Simulation summary

## NiRhPdGa [F-43m]
DFT-r2SCAN results
nearest neighbours (Ni–Pd): 2.58 Å
nearest neighbours (Ni–Rh): 2.58 Å
nearest neighbours (Rh–Ga): 2.58 Å

## Ca3Ag2Au9 [Immm]
DFT-r2SCAN results
mean Bader basin volume (Ca): 14.1 Å³
mean Bader basin volume (Ag): 18.3 Å³
mean Bader basin volume (Au): 24.1 Å³

## LaPd2Ge3 [I4/mmm]
DFT-r2SCAN results
reflectance (450 nm): 47 %
reflectance (550 nm): 50 %
reflectance (633 nm): 50 %
reflectance (650 nm): 51 %

## ZrCoRhGa [F-43m]
DFT-r2SCAN results
states at the Fermi level: 0.30 per eV per atom

## CuNiAsS2 [Cmc21]
DFT-HSE06 results
calculated band gap: 0.0 eV

## RhTi5S10 [P-1]
DFT-r2SCAN results
elastic constant (C11): 160 GPa
elastic constant (C12): 35.2 GPa
elastic constant (C13): 40.3 GPa
elastic constant (C22): 115 GPa
elastic constant (C23): 41.4 GPa
elastic constant (C33): 142 GPa

## ScPtAuIn [F-43m]
DFT-r2SCAN results
remark: metallic, and in good metals electrons carry most of the heat
bulk over shear modulus: 4.27
longitudinal sound speed: 3.78 km/s
transverse sound speed: 1.60 km/s
mean sound speed: 1.81 km/s
Debye temperature: 204 K
minimum lattice thermal conductivity: 0.56 W/(m K)

## Ag2Mn2AlS6 [C2/m]
DFT-r2SCAN results
magnetisation: 0.40 T
spin polarisation at Fermi level: 100 %

## SrZn2SnGe [I4mm]
DFT-r2SCAN results
interband ε2 (0.5 eV): 15
interband ε2 (0.75 eV): 14
interband ε2 (1 eV): 16
interband ε2 (1.25 eV): 18
interband ε2 (1.5 eV): 22
interband ε2 (2 eV): 24

## Ag2AuAsS4 [I-4]
DFT-r2SCAN results
quadrupole coupling size (S): 32.1 MHz
highest NQR line (S): 16.2 MHz

## C14H10Au2CuN6 [P21/c]
r²SCAN+rVV10 results
other spins edge below the valence band top: 0.01 eV
other spins edge above the conduction band bottom: 1.32 eV

## Rh2Pt2Zn [C2/m]
DFT-r2SCAN results
energy of formation: -0.2 eV/atom

## La2Zn3Ga4Sn [P-4m2]
DFT-r2SCAN results
reflectance (450 nm): 61 %
reflectance (550 nm): 59 %
reflectance (633 nm): 61 %
reflectance (650 nm): 61 %

## RhSbO4 [Pnc2], 121Sb Mössbauer spectrum
DFT-r2SCAN results
isomer shift against InSb (Sb): 6.76 mm/s
quadrupole coupling (Sb): 4.04 mm/s
field gradient Vzz (Sb): -9.21 ×10²¹ V/m²
field gradient's asymmetry (Sb): 0.26

## KRhF4 [P21/c]
r²SCAN shifted to the HSE06 gap results
onset of direct absorption at 1 per μm: 3.23 eV
calculated onset above band gap: 0.08 eV
onset of direct absorption at 10 per μm: 3.83 eV
direct absorption at 589 nm: 0.00 per μm
efficiency of an ideal solar cell 0.5 μm thick by direct absorption: 2.6 %

## CsRb3Np2S6 [C2/m]
r²SCAN+rVV10 results
nearest neighbours (Np–S): 2.53 Å
nearest neighbours (Rb–S): 3.13 Å
nearest neighbours (Cs–S): 3.30 Å

## V5Ru6As [Immm]
DFT-r2SCAN results
energy of formation: -0.3 eV/atom

## Sc2SnP [Cmcm]
DFT-r2SCAN results
states at Fermi level with spin-orbit coupling: 0.38 per eV per atom

## K2CeW3O12 [R-3m]
DFT-r2SCAN results
r2SCAN gap without the coupling: 2.18 eV

## Ba5CmO6 [C2/m]
DFT-r2SCAN results
states at the Fermi level: 0.18 per eV per atom

## LiAl(CN2)2 [Pbcn]
DFT-r2SCAN results
electrons per atom (filled shells, Al 3p): 1.0
band centre from the valence band top (filled shells, Al 3p): -6.05 eV
electrons per atom (filled shells, C 2p): 1.9
band centre from the valence band top (filled shells, C 2p): -5.03 eV
electrons per atom (filled shells, N 2p): 4.1
band centre from the valence band top (filled shells, N 2p): -3.74 eV

## La4NiAl12 [Im-3m]
DFT-r2SCAN results
energy of formation: -0.4 eV/atom

## RbTlO [C2/m]
DFT-HSE06 results
calculated band gap: 2.0 eV

## C14H12BrF3O2 [P21]
r²SCAN+rVV10 results
nearest neighbours (C–H): 1.08 Å
nearest neighbours (C–O): 1.20 Å
nearest neighbours (C–C): 1.34 Å
nearest neighbours (C–F): 1.34 Å
nearest neighbours (C–Br): 1.90 Å

## CaAu2ZnAl2 [P-3m1]
DFT-r2SCAN results
states at Fermi level with spin-orbit coupling: 0.28 per eV per atom

## Rb3LaTe2O9 [P63/mmc]
DFT-r2SCAN results
electrons per atom (filled shells, Te 5s): 0.7
band centre from the valence band top (filled shells, Te 5s): -9.02 eV
electrons per atom (filled shells, Te 5p): 1.3
band centre from the valence band top (filled shells, Te 5p): -4.83 eV
electrons per atom (filled shells, O 2p): 5.0
band centre from the valence band top (filled shells, O 2p): -1.94 eV

## bismuth thiophosphate (BiPS4) [P21/c]
r²SCAN+rVV10 results
elastic constant (C46): -6.5 GPa

## Au3In2Sn2 [C2/m]
DFT-r2SCAN results
volume: 24 Å³/atom

## La3CoSi3 [C2/m]
DFT-r2SCAN results
largest spin moment within a sphere: 1.32 μB

## Fr3Rb2AtO6 [C2/m]
DFT-r2SCAN results
energy of formation: -1.2 eV/atom

## RbCmSe2 [R-3m]
r²SCAN+rVV10 results
nearest neighbours (Cm–Se): 2.94 Å
nearest neighbours (Rb–Se): 3.42 Å

## K3Lu(BO3)2 [Pnnm]
DFT-r2SCAN results
hole mass (along c): 1.7 m_e
hole mass (along b): 1.8 m_e
hole mass (along a): 12 m_e